r2SCAN+rVV10 run on bare amorphous Al2O3 substrate, surface Al atom (bonded to 5 O; 2.4 Å below the adsorbate-free surface's top heavy atom) beside reacted BCl3 (split into BCl2 (on Al and O) and Cl (on Al)), adsorbate coverage of 0.90 per nm² (remark: one small patch, and a learned potential made the glass; other products may be lower) finished: minimum bond distance r_min(Al–O) = 1.81 Å, longest Al–O bond = 1.88 Å